Computed values

crystal  space group  system  method  remark  result
GeSiC<sub>2</sub>  R3m  -  DFT (PBE)  -  lattice constant a 3.172 Å; lattice constant c 16.26 Å; density 4.385 g/cm³; mean distance to the nearest neighbour 1.777 Å
GeS (germanium monosulfide)  -  sheet, -1.5% equibiaxial in-plane strain  MACE-MPA-0 (machine-learned potential)  -  energy relative to the unstrained cell 3.022 meV/atom; mean in-plane stress, positive in tension -0.849 N/m
Hg<sub>3</sub>S<sub>2</sub>Se  Cm  -  HSE06 hybrid DFT  -  calculated band gap 0.16 eV
NaMgSb  P4/nmm  -3.6% biaxial strain in (001), no Poisson relaxation  DFT (PBE)  doubtful  mean electronic relative permittivity 9.417; long-wavelength refractive index (mean over directions) 3.069
RuCo4Si10  R-3m  -  DFT (PBE)  -  density of states within about 0.4 eV of the Fermi level 0.373 states/eV per atom
Li5AgCl6  C2/m  -2% biaxial strain in the (010) plane  PET-OMAD-S+D3(BJ) (machine-learned potential)  -  volume 15.8 Å³ per atom
Sc<sub>3</sub>In<sub>2</sub>N<sub>5</sub>  R-3m  ε = -3.6% along [0001], all other strain components zero  vdW-DF-cx  -  calculated smallest direct gap 2.011 eV
Ge<sub>3</sub>Si<sub>3</sub>N<sub>8</sub>  R3  ε = +1.5% along [0001], all other strain components zero  DFT (PBEsol)  doubtful  hole mass (harmonic mean over directions) 1.329 m_e; energy relative to the unstrained cell 3.211 meV/atom